With r²SCAN, we obtain for Co2AlB in Fm-3m a maximum magnetic moment on an individual atom of 0.42 μ_B, a spontaneous magnetization of 0.00 T, a Fermi-level spin polarization magnitude of 0.0 % and an energy of the lowest non-ferromagnetic order relative to the ferromagnetic state of -12 meV per magnetic atom.

Calculations on hexagonal FeInO3 in P63/mmc with GGA-PBE yield a maximum magnetic moment on an individual atom of 3.39 μ_B, a spontaneous magnetization of 0.00 T and an energy of the lowest non-ferromagnetic order relative to the ferromagnetic state of -358 meV per magnetic atom.

Calculations on SrZn2 in P-62m with r²SCAN yield a maximum magnetic moment on an individual atom of 0.06 μ_B, a spontaneous magnetization of 0.04 T, a Fermi-level spin polarization magnitude of 3 % and an energy of the lowest non-ferromagnetic order relative to the ferromagnetic state of 3 meV per magnetic atom.

Calculations on Ba2GdTaO6 in Fm-3m with r²SCAN yield a maximum magnetic moment on an individual atom of 6.83 μ_B, a spontaneous magnetization of 0.53 T and an energy of the lowest non-ferromagnetic order relative to the ferromagnetic state of 0.0 meV per magnetic atom.